With r2SCAN, we obtain for cubic NaSr2TcH6 (#225) a highest H NQR frequency of 0.052 MHz.
With r2SCAN, we obtain for hexagonal ThCu2 (#191) an ε_2^inter(0.5 eV) of 56, an ε_2^inter(0.75 eV) of 44, an ε_2^inter(1 eV) of 41, an ε_2^inter(1.25 eV) of 45, an ε_2^inter(1.5 eV) of 43 and an ε_2^inter(2 eV) of 16.
Calculations on Y2PoS2 (P-3m1) with r²SCAN+rVV10 yield an absolute value of eQV_zz/h at the sulfur nucleus of 2.00 MHz and a highest S NQR frequency of 0.998 MHz.
Calculations on monoclinic ordered Cs1.5Na0.5AgBi (#6) with r²SCAN+rVV10 yield a V/N of 39.4 Å³ per atom.